DFT results

4H-SiC (space group P6_3mc), Cl-vacancy pair (Cl_C–V_C), 4H polytype, charge +2, spin 1/2, on the quasi-cubic site of C and the quasi-cubic site of C, about C1 symmetry, nucleus: C with 4 Si at 1.87 to 2.04 Å, 3.41 Å from the atom with the most spin
functional: HSE06
principal ¹³C hyperfine value (smallest in size): 35.9 MHz
principal ¹³C hyperfine value (middle in size): 36.1 MHz
principal ¹³C hyperfine value (largest in size): 48.8 MHz
core-polarization part of the isotropic ¹³C hyperfine coupling: -4.02 MHz